Calculated properties

## tetragonal Au2AgIn in P4/mmm, tetragonal
LDA results
average DOS within approximately ±0.2 eV of the Fermi level: 0.275 states/eV per atom
mean Fermi speed: 11.89 10⁵ m/s

## monoclinic HfSnSe2Te2 in C2/m, monoclinic
GGA-PBEsol results
average DOS within approximately ±0.2 eV of the Fermi level: 0.411 states/eV per atom

## tetragonal SrFeCoSi2 in I-4m2, tetragonal, +1.5% equibiaxial strain in (001)
WC results
average DOS within approximately ±0.2 eV of the Fermi level: 0.573 states/eV per atom

## orthorhombic InGa2Al in Pmmm, orthorhombic
r2SCAN+SOC results
average DOS within approximately ±0.2 eV of the Fermi level: 0.391 states/eV per atom
mean Fermi speed: 10.69 10⁵ m/s

## ScTiRe4 in F-43m
r²SCAN results
average DOS within approximately ±0.2 eV of the Fermi level: 0.916 states/eV per atom

## monoclinic Ru5Ge in P2/m, monoclinic, [010] axis strained uniaxially by +1%
LDA results
average DOS within approximately ±0.2 eV of the Fermi level: 1.082 states/eV per atom

## orthorhombic SnGe in Pmma, orthorhombic
r²SCAN results
average DOS within approximately ±0.2 eV of the Fermi level: 0.063 states/eV per atom

## body-centered cubic Ru
LDA results
average DOS within approximately ±0.2 eV of the Fermi level: 1.874 states/eV per atom
mean Fermi speed: 3.797 10⁵ m/s
ΔE vs. HCP: 686.8 meV atom⁻¹